Computed values

At the HSE06 level, the Ta2Ir2AlSb(110) surface in No. 122 (thickness t = 4.3 Å) (remark: doubtful: it includes the strain energy of another functional's geometry) shows a surface energy of 2.3 J m-2.
At the HSE06 level, the (110) surface of NbV2Mo in P4/mmm (6.5 Å film) shows a calculated band-gap energy of 0.0 eV.
At the PBEsol+D3(BJ) level, the BaTeI(010) surface in No. 71 (thickness t = 16.2 Å) shows a calculated min. direct gap of 1.109 eV.
At the HSE06 level, a substitutional Sn impurity at the Al site in Cs2LiAlCl6 in No. 164 (16.7% Sn substitution) shows a unit cell dimension a of 7.350 angstrom, a lattice parameter c of 6.151 angstrom, a mean distance between the dopant and its 6 nearest neighbours of 2.602 angstrom and a relative variation of the volume per atom of 1.698 %.
In experiments on PtCu3 (Pm-3m), a = 3.68 Å (cP4). At the r2SCAN level, L12 PtCu3 shows a unit cell dimension a of 3.687 angstrom.
According to HSE06, a slab model of the (11-20) surface of IrCo2Ni (with a thickness of about 8 Å) (remark: doubtful: the run may have ended in a false, metastable or unconverged electronic or spin state) has a WF of 4.3 eV.
According to EV93, the CaAuZn3(100) surface in No. 107 (thickness t = 8.1 Å) has a density of states N(E) averaged over approximately EF ± 0.2 eV of 0.457 states/eV per atom.
At the r2SCAN level, the (100) surface of Bi2Se2Te in Immm (10.6 Å film) shows an IP of 5.2 eV.
At the PBEsol level, a neutral missing Si atom (site 1 of 2) in In2SiO5 in No. 2 (32-atom supercell, referenced to the pure elements) shows a defect formation enthalpy ΔHf of 15.2 eV.
According to optB88-vdW, a neutral H interstitial in Rb2O in No. 166 (24-atom supercell) (remark: doubtful: the moment doesn't fit the electron count, so bands are partly filled on this k-mesh) has a total spin moment ms of the cell of 0.558 Bohr magnetons and a largest single-site spin moment (m_max) of 0.006 Bohr magnetons.
According to sX-LDA, a sheet of SnPtO4 in C2/m (3 layers) has a calculated band-gap energy of 3.8 eV.
According to r2SCAN, Sc3Pd7 in No. 12 has a density of states N(E) averaged over approximately EF ± 0.2 eV of 0.319 states/eV per atom.
According to r2SCAN, the SrGeTeO6(11-20) surface in No. 149 (thickness t = 10.2 Å) has a CBM depth below vacuum of 4.8 eV.
At the HSE06 level, a neutral missing Pd atom (site 4 of 5) in WPd12In3 in No. 123 (32-atom supercell) shows a density of states N(E) averaged over approximately EF ± 0.4 eV of 0.318 states/eV per atom.
At the LAK level, Lu4SnGeTe2 in No. 82 (remark: doubtful: it includes the strain energy of another functional's geometry) shows a Lu2GeTe–Lu2SnTe mixing energy (I-42d endmembers as reference) of -0.246 meV per atom.
According to LDA, the Al2SiTe(110) surface in No. 122 (thickness t = 14.7 Å) (remark: doubtful: it includes the strain energy of another functional's geometry) has a surface energy of 0.8 J m-2.
At the optB88-vdW level, an isolated sheet of MnAlTe4 in No. 10 (1-layer slab) (remark: doubtful) shows a density of states N(E) averaged over approximately EF ± 0.2 eV of 0.394 states/eV per atom.
According to MACE-MPA-0 (machine-learned potential), BaSnO2 in No. 59 has a formation energy from the elements of -2.1 eV atom⁻¹.
At the r2SCAN level, the AgAl(100) surface in No. 123 (thickness t = 4.3 Å) shows a surface energy of 1.0 J m-2.
According to PBEsol, Zn2Cd3STe4 in No. 1 has an average electron effective mass of 0.07 m_e.
According to SCAN+rVV10, the Rh3Sn(100) surface in No. 139 (thickness t = 4.0 Å) (remark: doubtful: it includes the strain energy of another functional's geometry) has a surface energy of 2.2 J m-2.
At the r2SCAN level, zinc-blende InBi shows a unit cell dimension a of 6.758 angstrom, a mass per unit volume of 6.968 g/cm³, an avg. NN distance rNN of 2.926 angstrom and a mean separation ⟨d⟩ between bismuth and its 4 closest neighbors of 2.926 angstrom.
At the r2SCAN+rVV10 level, a substitutional Mo impurity at the Sn site in chalcopyrite ZnSnAs2 (1 of 8 replaced) shows an energy of substitution of 1.7 eV.
According to HISS, rhombohedral Ni3C (remark: doubtful: the k-mesh, or the interpolation on it, may be too coarse) has a density of states N(E) averaged over approximately EF ± 0.4 eV of 0.338 states/eV per atom.
At the PBEsol+DMFT level, LiNi2Si in No. 225 shows a calculated band-gap energy of 0.0 eV.
At the TASK level, Ca3MgCuSe5 in No. 44 shows a density of states N(E) averaged over approximately EF ± 0.4 eV of 0.404 states/eV per atom.
At the r2SCAN level, the VNiGe(010) surface in No. 62 (thickness t = 5.4 Å) shows a surface energy of 2.1 J m-2.
At the r2SCAN+rVV10 level, the (10-10) surface of SrAu6Si in R-3m (5.8 Å film) (remark: doubtful) shows a density of states N(E) averaged over approximately EF ± 0.2 eV of 0.361 states/eV per atom.
According to HSE06, the (100) surface of RbHS in Cmcm (9.8 Å film) has a calculated min. direct gap of 3.998 eV.
According to HSE06, the WMoCrC3(11-20) surface in No. 156 (thickness t = 7.1 Å) has a WF of 4.4 eV.
According to BEEF-vdW, a substitutional B impurity at the Si site (site 3 of 5) in Ta3Si5C8 in No. 6 (1 of 10 replaced) (remark: doubtful: it includes the strain energy of another functional's geometry) has an energy of substitution of 1.1 eV.
At the PBEsol level, MgLaCuAs2 in P3m1 shows an average electron effective mass of 0.44 m_e.